Calculated properties

Crystal	Space group	Functional	Remark	Energy of mixing from Fe2Ni3 and Fe2Co3 in the Immm structure [meV/atom]
Fe2CoNi2 intermetallic	Imm2, No. 44	EAM (force field)	doubtful: the cell and its end members may not have kept one structure	9.247